scandium trialuminide (Pm-3m, no. 221), silicon atoms randomly occupying aluminum lattice sites, c = 12.0/100 per lattice site, or 16% relative to Al sites only
functional: r²SCAN on PBEsol geometries
DOS at E_F: 0.33 states/(eV atom)

4H-silicon carbide (P63mc, no. 186), pair made of a F interstitial defect and a S atom occupying a C lattice site, lowest formation energy configuration for each q
functional: DFT-HSE06
remark: not checked against measurements
lowest principal value of the force dipole tensor at defect charge q = +1, Fermi level at the top of the valence band (positive when it dilates the crystal): 23.3 eV
median eigenvalue of P_ij for q = +1 and E_F = E_v (positive = lattice expansion): 25.5 eV
most positive principal value of the elastic dipole tensor for charge state +1, Fermi level pinned at the VBM (positive for an expansive defect): 25.9 eV

tantalum nitride (P-62m, no. 189), Ca diffusing by the vacancy mechanism, Ta-site substitutional–vacancy pair, vacancy also on the Ta site
functional: PBEsol on r²SCAN geometries
remark: not checked against measurements; may not be converged with the cell's size
vacancy–solute binding energy, positive for attraction: -0.45 eV

CH3 adsorbed on Rh(100)
functional: rev-vdW-DF2
smallest bond length between C of the adsorbate and Rh of the surface: 2.10 angstrom
smallest bond length between H of the adsorbate and Rh of the surface: 1.91 angstrom
length of the longest C-H bond within the adsorbed species: 1.16 angstrom